Calculated properties

Y3RhIn2Al3(10-10) (P-62m, hexagonal), 6.2 Å thick
functional: HSE
electron work function: 3.33 eV

Ca2Cu3Zn(10-10) (P63/mmc, hexagonal), 9.2 Å thick
functional: WC
remark: doubtful
DOS near EF (about ±0.2 eV): 0.520 states/eV per atom

Tl2TeCl2Br4 (C2/m)
functional: WC
directionally averaged hole effective mass (harmonic mean): 2.530 m0

Zr2Sn (I4/mcm), neutral Sn vacancy, 24-atom cell
functional: LDA
DOS near EF (about ±0.4 eV): 0.770 states/eV per atom

Si8C7Ge (Amm2, orthorhombic), V_C× (site 4 of 4), relative to the pure elements, supercell of 32 atoms
functional: r²SCAN
energy of formation: 2.70 eV

Fe5Ni6Ge(001) (Immm, orthorhombic), 15.7 Å thick
functional: GGA-PBEsol
net magnetization: 1.33 μ_B/atom

AgBSe2 (P-1), sheet, 1 layer
functional: r²SCAN+rVV10
VBM depth below vacuum: 5.82 eV

Ni3Si4(11-20) (R-3m, rhombohedral), 9.0 Å thick
functional: OFR2
theoretical E_gap: 0.00 eV

CaAl4(100) (I4/mmm, tetragonal), 8.6 Å thick
functional: HISS
electron work function: 3.95 eV

ordered Sn0.875Ge0.125O (P4mm, tetragonal), Pb_Sn (site 3 of 5), substitution level 1/14
functional: r²SCAN+rVV10
theoretical maximum gap around the Fermi energy: 0.286 eV
theoretical energy gap between occupied and unoccupied states: 0.286 eV

Ag4AlGa3S8 (C2, monoclinic)
functional: rMS-RPBEl
electron effective mass: 0.19 m0

BaY2Ag3 (P4/mmm), (110) surface, 7.9 Å film
functional: r²SCAN
average nearest-neighbor distance: 3.071 Å
separation of the film's two opposite outermost atomic planes: 6.208 Å
shortest interatomic distance: 2.953 Å